DFT results

Hf(NEtMe)4 adsorbed on dried amorphous SiO2, with strained, exposed Si and 1.4 free OH per nm², molecular adsorbate, areal density 0.69 nm⁻² / r²SCAN+rVV10 (remark: one small patch, and a learned potential made the glass; the surface is metastable, as it has a lower form; at best metastable, as a reacted form is lower in r2SCAN+rVV10) / surface deformation energy: 1.91 eV / adsorbate contribution to the deformation energy: 1.95 eV / adsorbate-slab interaction energy, excluding deformation energies: -5.80 eV / non-local dispersion part of the adsorption energy: -0.94 eV